clean GaP(110) surface, reaction As4(g) → As4* (adsorption of a growth species), 1.25 nm² surface cell
functional: r²SCAN+rVV10
shortest bond from the adsorbed As to the surface's Ga: 3.05 Å